Simulation summary

r2SCAN gives Mg6InBi (P4/mmm) an interband imaginary permittivity ε″ at 0.5 eV of 56, an interband imaginary permittivity ε″ at 0.75 eV of 31, an interband imaginary permittivity ε″ at 1 eV of 34, an interband imaginary permittivity ε″ at 1.25 eV of 36, an interband imaginary permittivity ε″ at 1.5 eV of 34 and an interband imaginary permittivity ε″ at 2 eV of 31. r2SCAN predicts that La₂Mg₄PdRh (Amm2) has an interband imaginary permittivity ε″ at 3 eV of 9.8 and an interband imaginary permittivity ε″ at 5 eV of 5.1. r2SCAN gives Ge₂InY₂ (Cmmm) an interband imaginary permittivity ε″ at 3 eV of 16 and an interband imaginary permittivity ε″ at 5 eV of 7.5. r2SCAN gives La₅PtRu₂ (I4/mcm) an interband imaginary permittivity ε″ at 3 eV of 15 and an interband imaginary permittivity ε″ at 5 eV of 7.3. r2SCAN gives AsCa₃Pt₈ (R3m) an interband imaginary permittivity ε″ at 3 eV of 12 and an interband imaginary permittivity ε″ at 5 eV of 6.1. r2SCAN gives AuIrMg₂ (Fm3̄m) an interband imaginary permittivity ε″ at 3 eV of 9.6 and an interband imaginary permittivity ε″ at 5 eV of 3.7. r2SCAN gives FeRhPt6 (P4/mmm) an interband imaginary permittivity ε″ at 0.5 eV of 113, an interband imaginary permittivity ε″ at 0.75 eV of 75, an interband imaginary permittivity ε″ at 1 eV of 58, an interband imaginary permittivity ε″ at 1.25 eV of 43, an interband imaginary permittivity ε″ at 1.5 eV of 38 and an interband imaginary permittivity ε″ at 2 eV of 30. r²SCAN+rVV10 predicts that GaLa₂Se (Cmcm) has an interband imaginary permittivity ε″ at 3 eV of 6.7 and an interband imaginary permittivity ε″ at 5 eV of 8.2. r2SCAN predicts that PdZn₁₁Zr (C2/m) has an interband imaginary permittivity ε″ at 0.5 eV of 74, an interband imaginary permittivity ε″ at 0.75 eV of 65, an interband imaginary permittivity ε″ at 1 eV of 43, an interband imaginary permittivity ε″ at 1.25 eV of 31, an interband imaginary permittivity ε″ at 1.5 eV of 23 and an interband imaginary permittivity ε″ at 2 eV of 20. r2SCAN predicts that TaNbIrPt (Pmmm) has an interband imaginary permittivity ε″ at 3 eV of 19 and an interband imaginary permittivity ε″ at 5 eV of 12. r2SCAN gives B₆OsTm₂ (Pbam) an interband imaginary permittivity ε″ at 0.5 eV of 16, an interband imaginary permittivity ε″ at 0.75 eV of 11, an interband imaginary permittivity ε″ at 1 eV of 10, an interband imaginary permittivity ε″ at 1.25 eV of 10, an interband imaginary permittivity ε″ at 1.5 eV of 12 and an interband imaginary permittivity ε″ at 2 eV of 14. r2SCAN gives Al₈Cu₃La₃ (Immm) an interband imaginary permittivity ε″ at 0.5 eV of 49, an interband imaginary permittivity ε″ at 0.75 eV of 43, an interband imaginary permittivity ε″ at 1 eV of 34, an interband imaginary permittivity ε″ at 1.25 eV of 33, an interband imaginary permittivity ε″ at 1.5 eV of 29 and an interband imaginary permittivity ε″ at 2 eV of 28. r2SCAN gives Sr2PdIn2Sn4 (I4/mmm) an interband imaginary permittivity ε″ at 3 eV of 11 and an interband imaginary permittivity ε″ at 5 eV of 4.9. r2SCAN gives dihafnium nitride (P4₂/mnm) an interband imaginary permittivity ε″ at 0.5 eV of 17, an interband imaginary permittivity ε″ at 0.75 eV of 20, an interband imaginary permittivity ε″ at 1 eV of 23, an interband imaginary permittivity ε″ at 1.25 eV of 21, an interband imaginary permittivity ε″ at 1.5 eV of 16 and an interband imaginary permittivity ε″ at 2 eV of 12. r2SCAN gives Al₂Au₆Sn (C2/m) an interband imaginary permittivity ε″ at 0.5 eV of 91, an interband imaginary permittivity ε″ at 0.75 eV of 70, an interband imaginary permittivity ε″ at 1 eV of 43, an interband imaginary permittivity ε″ at 1.25 eV of 33, an interband imaginary permittivity ε″ at 1.5 eV of 27 and an interband imaginary permittivity ε″ at 2 eV of 16. r2SCAN gives O₆OsRb₂Y (Fm3̄m) an interband imaginary permittivity ε″ at 3 eV of 12 and an interband imaginary permittivity ε″ at 5 eV of 0.48. r2SCAN predicts that GaLaNi₃Pd (P2/m) has an interband imaginary permittivity ε″ at 3 eV of 10 and an interband imaginary permittivity ε″ at 5 eV of 6.3. r2SCAN gives Ga₅Pd₃Sr₂ (Ibam) an interband imaginary permittivity ε″ at 3 eV of 6.9 and an interband imaginary permittivity ε″ at 5 eV of 5.8. r2SCAN gives SrZn4 (Cmcm) an interband imaginary permittivity ε″ at 0.5 eV of 73, an interband imaginary permittivity ε″ at 0.75 eV of 43, an interband imaginary permittivity ε″ at 1 eV of 34, an interband imaginary permittivity ε″ at 1.25 eV of 31, an interband imaginary permittivity ε″ at 1.5 eV of 26 and an interband imaginary permittivity ε″ at 2 eV of 15. r2SCAN gives Ge₃Pd₄SiSr₂ (P4̄m2) an interband imaginary permittivity ε″ at 0.5 eV of 40, an interband imaginary permittivity ε″ at 0.75 eV of 55, an interband imaginary permittivity ε″ at 1 eV of 39, an interband imaginary permittivity ε″ at 1.25 eV of 29, an interband imaginary permittivity ε″ at 1.5 eV of 20 and an interband imaginary permittivity ε″ at 2 eV of 9.4. r2SCAN gives Fe₄PtTa (F4̄3m) an interband imaginary permittivity ε″ at 0.5 eV of 83, an interband imaginary permittivity ε″ at 0.75 eV of 87, an interband imaginary permittivity ε″ at 1 eV of 56, an interband imaginary permittivity ε″ at 1.25 eV of 39, an interband imaginary permittivity ε″ at 1.5 eV of 35 and an interband imaginary permittivity ε″ at 2 eV of 27. r2SCAN predicts that As₂HfSr (R3̄m) has an interband imaginary permittivity ε″ at 3 eV of 5.5 and an interband imaginary permittivity ε″ at 5 eV of 9.6. r2SCAN predicts that YZrIr (P-62m) has an interband imaginary permittivity ε″ at 3 eV of 14 and an interband imaginary permittivity ε″ at 5 eV of 9.4. r2SCAN gives Mg3RhAg2 (P4/mmm) an interband imaginary permittivity ε″ at 3 eV of 7.9 and an interband imaginary permittivity ε″ at 5 eV of 3.1.